Computed values

K₅Li₂Te₂ in P4/nmm, No. 129, compare: mixture
functional: RPBE against the same mixture relaxed again
RPBE energy relative to the mixture of competing phases: 15 meV atom⁻¹